First-principles data

When an In atom (bonded to 6 O; 3.49 Å from the defect) at an O vacancy (charge 0; the missing O was bonded to 2 In and 1 Ga; nearest metals In at 1.9 Å, In at 2.1 Å, Ga at 2.1 Å, In at 3.4 Å and In at 3.5 Å) in indium gallium oxide (amorphous, 3 In per 1 Ga) is calculated with LAK on r²SCAN geometries (remark: such values missed their lab check, which had only other elements; a learned potential made the glass; it may ionize in a larger cell; the sign means little, as η is near 1), the ¹¹⁵In quadrupolar coupling constant C_Q is 172 MHz.

When an In atom (bonded to 6 O; 3.08 Å from the defect) at interstitial H (charge +1; as a hydroxyl; nearest metals In at 2.6 Å, In at 2.8 Å, In at 2.9 Å, In at 2.9 Å and In at 3.1 Å) in indium zinc oxide (amorphous, 5 In per 1 Zn) is calculated with DFT (r2SCAN) (remark: such values missed their lab check, which had only other elements; a learned potential made the glass), the ¹¹⁵In quadrupolar coupling constant C_Q is 199 MHz and the electric field gradient asymmetry parameter is 0.81.

When an In atom (bonded to 5 O at 2.07 to 2.23 Å) in indium zinc oxide (amorphous, 2 In per 1 Zn) (no defects, quench #7) is calculated with LAK on r²SCAN geometries (remark: such values missed their lab check, which had only other elements; a learned potential made the glass; the sign means little, as η is near 1), the ¹¹⁵In quadrupolar coupling constant C_Q is 226 MHz.

We ran r²SCAN with semicore states on an In atom (bonded to 5 O at 2.07 to 2.14 Å) in amorphous In-Ga-Zn oxide (In:Ga:Zn = 5:1:6) (defect-free, quenched sample 5) (remark: such values missed their lab check, which had only other elements; a learned potential made the glass) and found that its ¹¹⁵In quadrupolar coupling constant C_Q is 187 MHz.

We ran HSE06 on r²SCAN geometries on an In atom (with a share of the trapped electrons; neighbours O at 2.15, 2.21, 2.26, 2.41 and 2.58 Å; nearest metal Ga at 2.79 Å; 1.75 Å from the defect) at an O vacancy (charge 0; the missing O was bonded to 2 In and 1 Ga; nearest metals Ga at 1.5 Å, In at 1.8 Å, In at 2.3 Å, Ga at 3.4 Å and Ga at 3.4 Å) in indium gallium oxide (amorphous, 1 In per 2 Ga) (remark: such values missed their lab check, which had only other elements; a learned potential made the glass) and found that its ¹¹⁵In quadrupolar coupling constant C_Q is -322 MHz and its electric field gradient asymmetry parameter is 0.81.

When an In atom (with a share of the trapped electrons; neighbours O at 2.15, 2.19, 2.20 and 2.57 Å; nearest metal In at 2.93 Å; 1.46 Å from the defect) at an O vacancy (charge 0; the missing O was bonded to 2 In and 1 Ga; nearest metals In at 1.5 Å, In at 2.0 Å, Ga at 2.1 Å, Ga at 3.2 Å and Zn at 3.4 Å) in a-In–Ga–Zn–O with cation ratio In:Ga:Zn = 2:1:2 is calculated with HSE06 on r²SCAN geometries (remark: such values missed their lab check, which had only other elements; a learned potential made the glass; the sign means little, as η is near 1), the ¹¹⁵In quadrupolar coupling constant C_Q is -256 MHz and the electric field gradient asymmetry parameter is 0.91.

When an In atom (bonded to 5 O at 2.04 to 2.22 Å) in a-In–Ga–Zn–O with cation ratio In:Ga:Zn = 1:4:1 (no defects, quench #3) is calculated with LAK on r²SCAN geometries (remark: such values missed their lab check, which had only other elements; a learned potential made the glass), the ¹¹⁵In quadrupolar coupling constant C_Q is 126 MHz.

When an In atom (bonded to 6 O; 3.38 Å from the defect) at interstitial H (charge +1; as a hydroxyl; nearest metals Ga at 2.3 Å, In at 2.4 Å, Ga at 2.6 Å, In at 3.0 Å and In at 3.4 Å) in indium gallium oxide (amorphous, 2 In per 1 Ga) is calculated with HSE06 on r²SCAN geometries (remark: such values missed their lab check, which had only other elements; a learned potential made the glass), the ¹¹⁵In quadrupolar coupling constant C_Q is 354 MHz.

We ran LAK on r²SCAN geometries on an In atom (bonded to 6 O; 3.94 Å from the defect) at an O vacancy (charge +2; the missing O was bonded to 2 In, 1 Ga and 1 Zn; nearest metals In at 2.3 Å, In at 2.6 Å, Zn at 2.7 Å, Ga at 2.7 Å and In at 3.4 Å) in a-In–Ga–Zn–O with cation ratio In:Ga:Zn = 2:3:1 (remark: such values missed their lab check, which had only other elements; a learned potential made the glass) and found that its ¹¹⁵In quadrupolar coupling constant C_Q is 258 MHz.

We ran DFT (r2SCAN) on an In atom (with a share of the trapped electrons; neighbours O at 2.13, 2.16, 2.20 and 2.43 Å; nearest metal Zn at 2.80 Å; 2.62 Å from the defect) at interstitial H (charge -1; as a hydroxyl; nearest metals Zn at 2.3 Å, Zn at 2.4 Å, Ga at 2.6 Å, In at 2.6 Å and In at 3.0 Å) in a-In–Ga–Zn–O with cation ratio In:Ga:Zn = 1:3:2 (remark: such values missed their lab check, which had only other elements; a learned potential made the glass; metals trap two of the electrons, and in HSE06 such forms are almost never as stable as charge +1) and found that its ¹¹⁵In quadrupolar coupling constant C_Q is -189 MHz and its electric field gradient asymmetry parameter is 0.84.

We ran DFT (r2SCAN) on an In atom (bonded to 4 O and 1 H; to 5 O without the defect; 2.00 Å from the defect) at an O vacancy holding one H (charge +1; as H on metal; the missing O was bonded to 3 In and 1 Zn; nearest metals In at 2.2 Å, In at 2.3 Å, Zn at 2.7 Å, In at 2.7 Å and Zn at 3.6 Å) in a-In–Ga–Zn–O with cation ratio In:Ga:Zn = 10:1:1 (remark: such values missed their lab check, which had only other elements; a learned potential made the glass) and found that its ¹¹⁵In quadrupolar coupling constant C_Q is 140 MHz and its electric field gradient asymmetry parameter is 0.63.

We ran LAK on r²SCAN geometries on an In atom (bonded to 5 O at 2.07 to 2.20 Å) in indium zinc oxide (amorphous, 1 In per 2 Zn) (no defects, quench #5) (remark: such values missed their lab check, which had only other elements; a learned potential made the glass; the sign means little, as η is near 1) and found that its ¹¹⁵In quadrupolar coupling constant C_Q is -181 MHz.

When an In atom (bonded to 5 O; to 6 O without the defect; 3.70 Å from the defect) at an O vacancy holding two H (charge +2; as one H on metal and a hydroxyl; the missing O was bonded to 1 In, 1 Ga and 1 Zn; nearest metals Zn at 1.9 Å, Ga at 1.9 Å, In at 2.3 Å, Ga at 3.3 Å and In at 3.7 Å) in amorphous In-Ga-Zn oxide (In:Ga:Zn = 3:2:1) is calculated with LAK on r²SCAN geometries (remark: such values missed their lab check, which had only other elements; a learned potential made the glass), the ¹¹⁵In quadrupolar coupling constant C_Q is 131 MHz.

We ran DFT (r2SCAN) on an In atom (with a share of the trapped electrons; neighbours O at 2.15, 2.25, 2.26, 2.26 and 2.47 Å; nearest metal Zn at 2.60 Å; 4.14 Å from the defect) at interstitial H (charge -1; as a hydroxyl; nearest metals Zn at 2.5 Å, Zn at 2.5 Å, Zn at 2.7 Å, Ga at 2.8 Å and In at 3.1 Å) in a-In–Ga–Zn–O with cation ratio In:Ga:Zn = 1:1:2 (remark: such values missed their lab check, which had only other elements; a learned potential made the glass; it may ionize in a larger cell; metals trap two of the electrons, and in HSE06 such forms are almost never as stable as charge +1; includes a lasting rearrangement of the glass) and found that its ¹¹⁵In quadrupolar coupling constant C_Q is 78 MHz and its electric field gradient asymmetry parameter is 0.49.

When an In atom (bonded to 6 O; 2.52 Å from the defect) at an O vacancy holding two H (charge +2; as one H on metal and a hydroxyl; the missing O was bonded to 2 In and 2 Ga; nearest metals Ga at 2.0 Å, In at 2.3 Å, Ga at 2.3 Å, In at 3.0 Å and In at 3.3 Å) in amorphous In-Ga oxide (In:Ga = 1:1) is calculated with DFT (r2SCAN) (remark: such values missed their lab check, which had only other elements; a learned potential made the glass), the ¹¹⁵In quadrupolar coupling constant C_Q is 108 MHz and the electric field gradient asymmetry parameter is 0.72.

When an In atom (bonded to 5 O; 2.86 Å from the defect) at an O vacancy (charge +2; the missing O was bonded to 3 In and 1 Zn; nearest metals Zn at 2.4 Å, In at 2.4 Å, In at 2.5 Å, In at 2.7 Å and In at 2.9 Å) in a-In–Ga–Zn–O with cation ratio In:Ga:Zn = 1:3:6 is calculated with HSE06 on r²SCAN geometries (remark: such values missed their lab check, which had only other elements; a learned potential made the glass; includes a lasting rearrangement of the glass), the ¹¹⁵In quadrupolar coupling constant C_Q is 96 MHz.

When an In atom (bonded to 6 O at 2.12 to 2.31 Å) in amorphous In2O3 (defect-free, quenched sample 7) is calculated with LAK on r²SCAN geometries (remark: such values missed their lab check, which had only other elements; a learned potential made the glass), the ¹¹⁵In quadrupolar coupling constant C_Q is 123 MHz.

We ran LAK on r²SCAN geometries on an In atom (bonded to 5 O; 2.91 Å from the defect) at interstitial H (charge -1; as a hydroxyl; nearest metals Zn at 2.4 Å, In at 2.6 Å, Ga at 2.6 Å, In at 2.7 Å and In at 2.9 Å) in a-In–Ga–Zn–O with cation ratio In:Ga:Zn = 3:1:1 (remark: such values missed their lab check, which had only other elements; a learned potential made the glass; metals trap two of the electrons, and in HSE06 such forms are almost never as stable as charge +1; includes a lasting rearrangement of the glass) and found that its ¹¹⁵In quadrupolar coupling constant C_Q is 342 MHz.

We ran LAK on r²SCAN geometries on an In atom (bonded to 6 O; 3.10 Å from the defect) at interstitial H (charge -1; as H on metal; nearest metals In at 1.8 Å, Zn at 2.5 Å, Ga at 2.9 Å, In at 3.1 Å and Ga at 3.1 Å) in a-InGaZnO4 model prepared by cooling at 3 K/ps (remark: such values missed their lab check, which had only other elements; a learned potential made the glass; usually not the lowest form at this charge; includes a lasting rearrangement of the glass) and found that its ¹¹⁵In quadrupolar coupling constant C_Q is -254 MHz.

When an In atom (bonded to 5 O; 2.96 Å from the defect) at interstitial H (charge -1; as H on metal; nearest metals Zn at 1.6 Å, In at 2.4 Å, Ga at 2.9 Å, In at 3.0 Å and In at 3.0 Å) in amorphous In-Ga-Zn oxide (In:Ga:Zn = 4:1:1) is calculated with LAK on r²SCAN geometries (remark: such values missed their lab check, which had only other elements; a learned potential made the glass; usually not the lowest form at this charge), the ¹¹⁵In quadrupolar coupling constant C_Q is 176 MHz.

We ran r²SCAN with semicore states on an In atom (bonded to 6 O at 2.12 to 2.30 Å) in a-In–Ga–Zn–O with cation ratio In:Ga:Zn = 1:2:1 (no defects, quench #6) (remark: such values missed their lab check, which had only other elements; a learned potential made the glass; the sign means little, as η is near 1) and found that its ¹¹⁵In quadrupolar coupling constant C_Q is 212 MHz.

When an In atom (bonded to 6 O; 2.90 Å from the defect) at interstitial H (charge +1; as a hydroxyl; nearest metals Zn at 2.2 Å, In at 2.6 Å, In at 2.7 Å, In at 2.7 Å and In at 2.9 Å) in amorphous In-Zn oxide (In:Zn = 1:1) is calculated with HSE06 on r²SCAN geometries (remark: such values missed their lab check, which had only other elements; a learned potential made the glass; the sign means little, as η is near 1), the ¹¹⁵In quadrupolar coupling constant C_Q is 118 MHz.